the aqueous cleavage of the In-O bond of In(OH)2(H2O)-OSi(OH)3 (a cluster model of a silicate of In) by H3PO4, 3 further explicit waters, etchant at 1 mol/L, a path on which the metal first binds the new group
functional: ωB97M-V/SMD//B3LYP-D4
remark: this method missed its lab check; the metal has fewer neighbors than in many solids, so may react far more easily than its film; the metal may hold too few waters; ωB97M-V's barriers on metals are below measured ones; forms with a further bridge, which can be much lower, were left out
contribution of the gas-phase electronic energy to Δ‡G at T = 25 °C: 54.9 kJ mol⁻¹
continuum solvation contribution to the Gibbs energy of activation at 25 °C: -1.1 kJ mol⁻¹
zero-point vibrational energy (ZPVE) contribution to the Gibbs energy of activation at 25 °C: -7.3 kJ mol⁻¹
thermal enthalpy part of the Gibbs energy barrier at 25 °C: 1.3 kJ mol⁻¹
−TΔS contribution to ΔG‡ at 25 °C: -2.5 kJ mol⁻¹

cleavage of the Si–O bond by the oxygen atom of NH2OH in a Si(OSiH3)F2-OSiH3 cluster representing SiO2 in water, 3 additional explicit water molecules, 1 M etchant, associative mechanism
functional: ωB97M-V/SMD//B3LYP-D4
remark: this method missed its lab check
contribution of the gas-phase electronic energy to Δ‡G at T = 25 °C: 46.2 kJ mol⁻¹
continuum solvation contribution to the Gibbs energy of activation at 25 °C: -72.4 kJ mol⁻¹
zero-point vibrational energy (ZPVE) contribution to the Gibbs energy of activation at 25 °C: 6.5 kJ mol⁻¹
thermal enthalpy part of the Gibbs energy barrier at 25 °C: -9.4 kJ mol⁻¹
−TΔS contribution to ΔG‡ at 25 °C: 78.7 kJ mol⁻¹

H3PO4-mediated Si–N bond cleavage in the SiF3-N(SiH3)2 cluster model of SiN_x in water, without additional explicit water molecules, etchant 1 mol L⁻¹, associative route
functional: ωB97M-V/SMD//B3LYP-D4
remark: this method missed its lab check; ωB97M-V's Si-N barriers are far below those from measured etch rates
contribution of the gas-phase electronic energy to Δ‡G at T = 25 °C: -20.6 kJ mol⁻¹
continuum solvation contribution to the Gibbs energy of activation at 25 °C: 15.1 kJ mol⁻¹
zero-point vibrational energy (ZPVE) contribution to the Gibbs energy of activation at 25 °C: -3.6 kJ mol⁻¹
thermal enthalpy part of the Gibbs energy barrier at 25 °C: -0.5 kJ mol⁻¹
−TΔS contribution to ΔG‡ at 25 °C: 53.8 kJ mol⁻¹

hydrolytic cleavage of the germanium–silicon bond of the SiGe model compound GeH(OH)2-SiH3 facilitated by aqueous NH3, 3 additional explicit water molecules, 1 M etchant, associative mechanism
functional: ωB97M-V/SMD//B3LYP-D4
remark: this method missed its lab check; ωB97M-V's barriers for Ge and SiGe are far above those from measured etch rates
contribution of the gas-phase electronic energy to Δ‡G at T = 25 °C: 63.5 kJ mol⁻¹
continuum solvation contribution to the Gibbs energy of activation at 25 °C: -10.5 kJ mol⁻¹
zero-point vibrational energy (ZPVE) contribution to the Gibbs energy of activation at 25 °C: 10.2 kJ mol⁻¹
thermal enthalpy part of the Gibbs energy barrier at 25 °C: -3.0 kJ mol⁻¹
−TΔS contribution to ΔG‡ at 25 °C: 59.4 kJ mol⁻¹

aqueous-phase hydrolysis of the Si-O linkage by water in the Si(OH)2F-OSiH3 cluster representing SiO2, 1 further explicit water, in pure water, associative path
functional: ωB97M-V/SMD//B3LYP-D4
remark: this method missed its lab check
contribution of the gas-phase electronic energy to Δ‡G at T = 25 °C: 36.9 kJ mol⁻¹
continuum solvation contribution to the Gibbs energy of activation at 25 °C: -14.0 kJ mol⁻¹
zero-point vibrational energy (ZPVE) contribution to the Gibbs energy of activation at 25 °C: 12.1 kJ mol⁻¹
thermal enthalpy part of the Gibbs energy barrier at 25 °C: -8.8 kJ mol⁻¹
−TΔS contribution to ΔG‡ at 25 °C: 54.6 kJ mol⁻¹

wet-etch step in which HF in water breaks the Ta-O bond of the Ta2O5 cluster model TaO(OH)2-OTaO(OH)2, no further explicit solvent waters, etchant at 1 M, metal binds the new group first
functional: ωB97M-V/SMD//B3LYP-D4
remark: this method missed its lab check; the metal has fewer neighbors than in many solids, so may react far more easily than its film; the metal may hold too few waters; ωB97M-V's barriers on metals are below measured ones; forms with a further bridge, which can be much lower, were left out
contribution of the gas-phase electronic energy to Δ‡G at T = 25 °C: 71.0 kJ mol⁻¹
continuum solvation contribution to the Gibbs energy of activation at 25 °C: -3.3 kJ mol⁻¹
zero-point vibrational energy (ZPVE) contribution to the Gibbs energy of activation at 25 °C: 2.4 kJ mol⁻¹
thermal enthalpy part of the Gibbs energy barrier at 25 °C: -3.2 kJ mol⁻¹
−TΔS contribution to ΔG‡ at 25 °C: 4.4 kJ mol⁻¹

the aqueous oxidation of the Si-Sb bond of SiH2(OH)-SbH2 (a cluster model of antimony-doped silicon) by HO2⁻, 3 further explicit waters, etchant at 1 mol/L, multistep oxidation
functional: ωB97M-V/SMD//B3LYP-D4
remark: this method missed its lab check
contribution of the gas-phase electronic energy to Δ‡G at T = 25 °C: 71.3 kJ mol⁻¹
continuum solvation contribution to the Gibbs energy of activation at 25 °C: -22.3 kJ mol⁻¹
zero-point vibrational energy (ZPVE) contribution to the Gibbs energy of activation at 25 °C: -0.3 kJ mol⁻¹
thermal enthalpy part of the Gibbs energy barrier at 25 °C: -1.9 kJ mol⁻¹
−TΔS contribution to ΔG‡ at 25 °C: 6.6 kJ mol⁻¹

rupture of the Si–Si bond in SiH2F-SiH3 (a cluster representing silicon) on acid hydrolysis with H3O⁺ in aqueous medium, 3 additional explicit water molecules, 1 M etchant, associative mechanism
functional: ωB97M-V/SMD//B3LYP-D4
remark: this method missed its lab check; probably too high, as the hydronium must stay beside the bond
contribution of the gas-phase electronic energy to Δ‡G at T = 25 °C: 214.6 kJ mol⁻¹
continuum solvation contribution to the Gibbs energy of activation at 25 °C: -124.9 kJ mol⁻¹
zero-point vibrational energy (ZPVE) contribution to the Gibbs energy of activation at 25 °C: 8.4 kJ mol⁻¹
thermal enthalpy part of the Gibbs energy barrier at 25 °C: -6.3 kJ mol⁻¹
−TΔS contribution to ΔG‡ at 25 °C: 62.7 kJ mol⁻¹

the aqueous cleavage of the Si-C bond of SiF3-CH2F (a cluster model of a low-k film, as made or after a plasma) by F⁻, 3 further explicit waters, etchant at 1 mol/L, associative path
functional: ωB97M-V/SMD//B3LYP-D4
remark: this method missed its lab check
contribution of the gas-phase electronic energy to Δ‡G at T = 25 °C: 157.9 kJ mol⁻¹
continuum solvation contribution to the Gibbs energy of activation at 25 °C: -33.8 kJ mol⁻¹
zero-point vibrational energy (ZPVE) contribution to the Gibbs energy of activation at 25 °C: -9.3 kJ mol⁻¹
thermal enthalpy part of the Gibbs energy barrier at 25 °C: -4.1 kJ mol⁻¹
−TΔS contribution to ΔG‡ at 25 °C: 8.9 kJ mol⁻¹

OH⁻ attack on Si(SiH3)3-H (a cluster representing silicon) with Si–H cleavage in water, 2 additional explicit water molecules, 1 M etchant, associative mechanism
functional: ωB97M-V/SMD//B3LYP-D4
remark: this method missed its lab check
contribution of the gas-phase electronic energy to Δ‡G at T = 25 °C: -84.6 kJ mol⁻¹
continuum solvation contribution to the Gibbs energy of activation at 25 °C: 97.9 kJ mol⁻¹
zero-point vibrational energy (ZPVE) contribution to the Gibbs energy of activation at 25 °C: 1.5 kJ mol⁻¹
thermal enthalpy part of the Gibbs energy barrier at 25 °C: -0.6 kJ mol⁻¹
−TΔS contribution to ΔG‡ at 25 °C: 50.4 kJ mol⁻¹

aqueous Si–Si hydrolysis of the silicon model cluster SiF3–SiH2OH, neat H₂O, associative path, 3 added explicit H₂O
functional: ωB97M-V/SMD//B3LYP-D4
remark: this method missed its lab check
contribution of the gas-phase electronic energy to Δ‡G at T = 25 °C: 73.0 kJ mol⁻¹
continuum solvation contribution to the Gibbs energy of activation at 25 °C: -38.3 kJ mol⁻¹
zero-point vibrational energy (ZPVE) contribution to the Gibbs energy of activation at 25 °C: 4.1 kJ mol⁻¹
thermal enthalpy part of the Gibbs energy barrier at 25 °C: -0.7 kJ mol⁻¹
−TΔS contribution to ΔG‡ at 25 °C: 45.5 kJ mol⁻¹

peracetic acid oxidation of the Si-H bond of SiH2(OH)-H in water, 3 extra explicit H2O, [etchant] = 1 M, multistep oxidation pathway
functional: ωB97M-V/SMD//B3LYP-D4
remark: this method missed its lab check
contribution of the gas-phase electronic energy to Δ‡G at T = 25 °C: 65.6 kJ mol⁻¹
continuum solvation contribution to the Gibbs energy of activation at 25 °C: -15.2 kJ mol⁻¹
zero-point vibrational energy (ZPVE) contribution to the Gibbs energy of activation at 25 °C: 1.3 kJ mol⁻¹
thermal enthalpy part of the Gibbs energy barrier at 25 °C: -0.7 kJ mol⁻¹
−TΔS contribution to ΔG‡ at 25 °C: 47.2 kJ mol⁻¹